InGaZnO4 (R3m) with Ti on 6.25% of the Zn sites (7.7×10²⁰ cm⁻³) (crystal with Ga and Zn in separate layers, periodic array of neutral dopants, at the undoped r2SCAN lattice, no spin-orbit coupling) was studied in LAK on r²SCAN geometries (remark: not checked against measurements), where its rigid-band Fermi level above the CBM of the pristine host at the same electron density equals 1.387 eV and its density of states at EF with the host bands unperturbed and EF shifted to give the same electron concentration equals 2.2e+21 per eV per cm³.

ZnO (space group P63mc) doped with 2.6×10²¹ cm⁻³ H (6.25% of the O sublattice) (ordered doping, neutral 3m-symmetry centers, lattice parameters constrained to undoped r2SCAN values, excluding spin-orbit coupling) was studied in LAK on r²SCAN geometries (remark: not checked against measurements; another form is close in energy, and other methods may prefer it; the Fermi level is uncertain), where its Fermi level position above the CBM equals 1.095 eV.

3C-SiC (space group F-43m) doped with 1.5×10²¹ cm⁻³ As occupying 3.12% of the Si sites (periodic dopants in the neutral charge state, lattice vectors of the r2SCAN-relaxed undoped host, spin-orbit effects omitted) was studied in LAK on r²SCAN geometries (remark: not checked against measurements), where its EF relative to the CB edge (undoped host, equal number of excess electrons, jellium countercharge) equals 0.631 eV.

Within TASK on r²SCAN geometries, R3m InGaZnO4 with 11.1% of the Ga atoms replaced by Sn (1.4×10²¹ cm⁻³) (periodically doped crystal, Ga and Zn segregated by layer, neutral dopants, cell held at the pristine r2SCAN size and shape, no spin-orbit interaction) (remark: not checked against measurements) is found to have a rigid-band Fermi level above the CBM of the pristine host at the same electron density of 1.249 eV and a density of states at EF with the host bands unperturbed and EF shifted to give the same electron concentration of 2.1e+21 per eV per cm³.

Within r2SCAN meta-GGA, β-Ga2O3 (C2/m) containing H_O defects at 6.3×10²⁰ cm⁻³ (1.11% of all O sites) (dopants: neutral and periodic, site neighbors: 3 Ga (1 tetrahedral), lattice: undoped r2SCAN, site symmetry: m, SOC: off) (remark: not checked against measurements; another form is close in energy, and other methods may prefer it) is found to have a Fermi level position above the CBM of 0.780 eV.

the F-43m InAs host with silicon incorporated at 3.7% of the indium lattice positions (6.6×10²⁰ cm⁻³) (neutral dopant repeated periodically, cell clamped at the dopant-free r2SCAN+rVV10 lattice, SO coupling ignored) was studied in r2SCAN meta-GGA (remark: not checked against measurements), where its rigid-band Fermi level above the CBM of the pristine host at the same electron density equals 1.344 eV and its density of states at EF with the host bands unperturbed and EF shifted to give the same electron concentration equals 3.5e+21 per eV per cm³.

Within HSE06 on r²SCAN geometries, As-doped SnO2 (P42/mnm, 6.25% of Sn sites substituted, 1.7×10²¹ cm⁻³) (periodic dopants in the neutral charge state, lattice vectors of the r2SCAN-relaxed undoped host, spin-orbit effects omitted) (remark: not checked against measurements) is found to have a rigid-band Fermi level above the CBM of the pristine host at the same electron density of 1.620 eV and a density of states at EF with the host bands unperturbed and EF shifted to give the same electron concentration of 2.1e+21 per eV per cm³.

Within LAK on r²SCAN geometries, Si-doped In2O3 (Ia-3, 6.25% of In sites substituted, 1.9×10²¹ cm⁻³) (neutral dopant in a periodic supercell, site coordinated by 6 O, undoped r2SCAN lattice parameters, site symmetry -3, without SOC) (remark: not checked against measurements; another form is close in energy, and other methods may prefer it) is found to have a rigid-band Fermi level above the CBM of the pristine host at the same electron density of 1.654 eV and a density of states at EF with the host bands unperturbed and EF shifted to give the same electron concentration of 2.4e+21 per eV per cm³.

Within TASK on r²SCAN geometries, InP (F-43m) with Te on 3.12% of the P sites (6.1×10²⁰ cm⁻³) (periodic array of neutral dopants, at the undoped r2SCAN+rVV10 lattice, no spin-orbit coupling) (remark: not checked against measurements) is found to have a rigid-band Fermi level above the CBM of the pristine host at the same electron density of 0.734 eV and a density of states at EF with the host bands unperturbed and EF shifted to give the same electron concentration of 4e+21 per eV per cm³.

Within HSE06 on r²SCAN geometries, diamond-structure Si (Fd-3m) in which Sb replaces 1.56% of the atoms (N_Sb = 7.7×10²⁰ cm⁻³) (periodic dopants in the neutral charge state, lattice vectors of the r2SCAN-relaxed undoped host, spin-orbit effects omitted) (remark: not checked against measurements) is found to have a Fermi level position above the CBM of 0.238 eV.

Within TASK on r²SCAN geometries, β-Ga2O3 (C2/m) with Si on 1.67% of the Ga sites (6.3×10²⁰ cm⁻³) (periodic array of neutral dopants, site beside 4 O, at the undoped r2SCAN lattice, no spin-orbit coupling) (remark: not checked against measurements) is found to have an EF relative to the CB edge (undoped host, equal number of excess electrons, jellium countercharge) of 0.776 eV.

Within LAK on r²SCAN geometries, 3.0×10²¹ cm⁻³ P-doped SiC (polytype 4H, P63mc, Si-site dopant fraction 6.25%) (ordered neutral k-site dopants, 4 C neighbors, undoped-host lattice (r2SCAN), site sym. 3m, w/o SOC) (remark: not checked against measurements; another form is close in energy, and other methods may prefer it) is found to have an EF relative to the CB edge (undoped host, equal number of excess electrons, jellium countercharge) of 0.541 eV.

Within r2SCAN meta-GGA, 3C-SiC:Te (F-43m, 1.56% of Si sites, [Te] = 7.6×10²⁰ cm⁻³) (periodic dopants in the neutral charge state, lattice vectors of the r2SCAN-relaxed undoped host, spin-orbit effects omitted) (remark: not checked against measurements) is found to have an EF relative to the CB edge (undoped host, equal number of excess electrons, jellium countercharge) of 0.644 eV.

Within r2SCAN meta-GGA, Ge-substituted GaAs (F-43m, Ga-site dopant fraction 6.25%, dopant concentration 1.4×10²¹ cm⁻³) (periodic dopants in the neutral charge state, lattice vectors of the r2SCAN-relaxed undoped host, spin-orbit effects omitted) (remark: not checked against measurements; the sampled k-points may miss some valleys) is found to have an EF relative to the CB edge (undoped host, equal number of excess electrons, jellium countercharge) of 0.868 eV.

Within LAK on r²SCAN geometries, R3m InGaZnO4 with 25% of the Zn atoms replaced by Al (3.1×10²¹ cm⁻³) (periodically doped crystal, Ga and Zn segregated by layer, neutral dopants, cell held at the pristine r2SCAN size and shape, no spin-orbit interaction) (remark: not checked against measurements) is found to have a rigid-band Fermi level above the CBM of the pristine host at the same electron density of 1.952 eV and a density of states at EF with the host bands unperturbed and EF shifted to give the same electron concentration of 3.4e+21 per eV per cm³.

the F-43m GaAs host with sulfur incorporated at 3.12% of the arsenic lattice positions (6.9×10²⁰ cm⁻³) (periodic dopants in the neutral charge state, lattice vectors of the r2SCAN-relaxed undoped host, spin-orbit effects omitted) was studied in LAK on r²SCAN geometries (remark: not checked against measurements; the sampled k-points may miss some valleys), where its Fermi level position above the CBM equals 0.641 eV.

Ge (Fd-3m) with Bi on 0.781% of the Ge sites (3.4×10²⁰ cm⁻³) (periodic array of neutral dopants, at the undoped r2SCAN lattice, no spin-orbit coupling, conduction band edge taken at L) was studied in TASK on r²SCAN geometries (remark: not checked against measurements; the sampled k-points may miss some valleys), where its EF relative to the CB edge (undoped host, equal number of excess electrons, jellium countercharge) equals 0.276 eV.

Within LAK on r²SCAN geometries, the F-43m SiGe host with phosphorus incorporated at 3.7% of the silicon lattice positions (8.7×10²⁰ cm⁻³) (non-SOC calculation, ordered alloy host at its undoped r2SCAN lattice constants, periodic neutral impurity array) (remark: not checked against measurements) is found to have a rigid-band Fermi level above the CBM of the pristine host at the same electron density of 0.252 eV and a density of states at EF with the host bands unperturbed and EF shifted to give the same electron concentration of 5.5e+21 per eV per cm³.

Within r2SCAN meta-GGA, GaN:Si (P6₃mc) with [Si] = 6.1×10²⁰ cm⁻³ (1.39% of Ga sites) (periodic dopants in the neutral charge state, lattice vectors of the r2SCAN-relaxed undoped host, spin-orbit effects omitted) (remark: not checked against measurements) is found to have a rigid-band Fermi level above the CBM of the pristine host at the same electron density of 0.968 eV and a density of states at EF with the host bands unperturbed and EF shifted to give the same electron concentration of 1.3e+21 per eV per cm³.

Sb-substituted Si3Ge (P-4m2, 4.17% of the Si sublattice, dopant concentration 1.5×10²¹ cm⁻³) (ordered alloy, periodic array of neutral dopants, site beside 2 Si and 2 Ge, at the undoped r2SCAN lattice, site symmetry mm2, no spin-orbit coupling) was studied in r2SCAN meta-GGA (remark: not checked against measurements; another form is close in energy, and other methods may prefer it; the sampled k-points may miss some valleys), where its EF relative to the CB edge (undoped host, equal number of excess electrons, jellium countercharge) equals 0.534 eV.

Within LAK on r²SCAN geometries, ZnO (space group P63mc) doped with 2.6×10²¹ cm⁻³ B (6.25% of the Zn sublattice) (periodic dopants in the neutral charge state, lattice vectors of the r2SCAN-relaxed undoped host, spin-orbit effects omitted) (remark: not checked against measurements; the Fermi level is uncertain) is found to have a Fermi level position above the CBM of 1.540 eV.

Within r2SCAN meta-GGA, the monoclinic β polymorph of Ga2O3 (C2/m) with Ga-site Ce doping (site fraction 8.33%, dopant density 3.2×10²¹/cm³) (ordered array of neutral impurities, 6 nearest-neighbor O, pure host's r2SCAN lattice, spin-orbit coupling neglected) (remark: not checked against measurements; dopant states pin the Fermi level, so the carrier count is an estimate) is found to have a rigid-band Fermi level above the CBM of the pristine host at the same electron density of 0.629 eV and a density of states at EF with the host bands unperturbed and EF shifted to give the same electron concentration of 1.1e+21 per eV per cm³.

diamond-structure Ge (Fd-3m) in which Sb replaces 0.463% of the atoms (N_Sb = 2.0×10²⁰ cm⁻³) (periodic charge-neutral doping, pristine r2SCAN lattice constants, SOC not included, using the L-valley conduction band edge) was studied in r2SCAN meta-GGA (remark: not checked against measurements; the sampled k-points may miss some valleys), where its Fermi level position above the CBM equals 0.210 eV.

Within LAK on r²SCAN geometries, Si3Ge (P-4m2) with P on 4.17% of the Si sites (1.5×10²¹ cm⁻³) (ordered alloy, periodic array of neutral dopants, site beside 4 Si, at the undoped r2SCAN lattice, site symmetry -42m, no spin-orbit coupling) (remark: not checked against measurements; another form is close in energy, and other methods may prefer it; the sampled k-points may miss some valleys) is found to have a Fermi level position above the CBM of 0.458 eV.

Within r2SCAN meta-GGA, Si3Ge (P-4m2) with As on 4.17% of the Si sites (1.5×10²¹ cm⁻³) (ordered alloy, periodic array of neutral dopants, site beside 2 Si and 2 Ge, at the undoped r2SCAN lattice, site symmetry mm2, no spin-orbit coupling) (remark: not checked against measurements; another form is close in energy, and other methods may prefer it) is found to have a rigid-band Fermi level above the CBM of the pristine host at the same electron density of 0.539 eV and a density of states at EF with the host bands unperturbed and EF shifted to give the same electron concentration of 7e+21 per eV per cm³.

As-doped Si3Ge (P-4m2, 6.25% of Ge sites substituted, 7.5×10²⁰ cm⁻³) (non-SOC calculation, ordered alloy host at its undoped r2SCAN lattice constants, periodic neutral impurity array) was studied in r2SCAN meta-GGA (remark: not checked against measurements; the sampled k-points may miss some valleys), where its Fermi level position above the CBM equals 0.443 eV.

Within TASK on r²SCAN geometries, ZnO (space group P63mc) doped with 2.6×10²¹ cm⁻³ Ga (6.25% of the Zn sublattice) (periodic dopants in the neutral charge state, lattice vectors of the r2SCAN-relaxed undoped host, spin-orbit effects omitted) (remark: not checked against measurements) is found to have a Fermi level position above the CBM of 1.724 eV.

Within TASK on r²SCAN geometries, Sb-doped SnO2 (P42/mnm, 2.08% of Sn sites substituted, 5.7×10²⁰ cm⁻³) (periodic dopants in the neutral charge state, lattice vectors of the r2SCAN-relaxed undoped host, spin-orbit effects omitted) (remark: not checked against measurements) is found to have an EF relative to the CB edge (undoped host, equal number of excess electrons, jellium countercharge) of 0.829 eV.

Si3Ge (P-4m2) with Bi on 4.17% of the Si sites (1.5×10²¹ cm⁻³) (ordered alloy, periodic array of neutral dopants, site beside 2 Si and 2 Ge, at the undoped r2SCAN lattice, site symmetry mm2, no spin-orbit coupling) was studied in HSE06 on r²SCAN geometries (remark: not checked against measurements; another form is close in energy, and other methods may prefer it; the sampled k-points may miss some valleys), where its EF relative to the CB edge (undoped host, equal number of excess electrons, jellium countercharge) equals 0.549 eV.

InGaZnO4 (R3m) with Hf on 25% of the Ga sites (3.1×10²¹ cm⁻³) (crystal with Ga and Zn in separate layers, periodic array of neutral dopants, at the undoped r2SCAN lattice, no spin-orbit coupling) was studied in TASK on r²SCAN geometries (remark: not checked against measurements), where its rigid-band Fermi level above the CBM of the pristine host at the same electron density equals 1.899 eV and its density of states at EF with the host bands unperturbed and EF shifted to give the same electron concentration equals 3.3e+21 per eV per cm³.

Sn-doped InGaZnO4 (R3m, 4% of In sites, 4.9×10²⁰ cm⁻³) (periodically doped crystal, Ga and Zn segregated by layer, neutral dopants, cell held at the pristine r2SCAN size and shape, no spin-orbit interaction) was studied in r2SCAN meta-GGA (remark: not checked against measurements), where its rigid-band Fermi level above the CBM of the pristine host at the same electron density equals 0.788 eV and its density of states at EF with the host bands unperturbed and EF shifted to give the same electron concentration equals 1.1e+21 per eV per cm³.

Within TASK on r²SCAN geometries, R3m InGaZnO4 with 25% of the Ga atoms replaced by Ge (3.1×10²¹ cm⁻³) (periodically doped crystal, Ga and Zn segregated by layer, neutral dopants, cell held at the pristine r2SCAN size and shape, no spin-orbit interaction) (remark: not checked against measurements; the Fermi level is uncertain) is found to have a Fermi level position above the CBM of 1.882 eV.